Simulation summary

Crystal  System  Functional  Remark  Nuclear quadrupole coupling constant C_Q of ¹⁷O [MHz]
low-density a-InGaZnO4 (ρ = 5.24 g/cm³)  O atom (bonded to 1 Ga and 3 Zn; 2.88 Å from the defect) at interstitial H (charge -1; as H on metal; nearest metals Zn at 1.7 Å, Zn at 1.8 Å, Zn at 3.5 Å, Ga at 3.6 Å and In at 3.7 Å)  LAK on r²SCAN geometries  such values missed their lab check; a learned potential made the glass; usually not the lowest form at this charge; includes a lasting rearrangement of the glass  3.15